Formula & System & Functional & Mean Bader charge of Hf [e] & Mean Bader charge of Zr [e] & Mean Bader charge of O [e] & Mean Bader charge of N [e] \\
\hline
antipolar orthorhombic (Pbca) Hf0.5Zr0.5O2 with N on 3.12% of the anion sites and compensating vacancies on 1.56% of the O sites & clamped to the polar phase's (111) plane at +2% biaxial strain, in its own lowest orientation, one quasi-random Hf16Zr16O61N2 cell & r²SCAN+rVV10 & 2.71 & 2.68 & -1.36 & -1.71 \\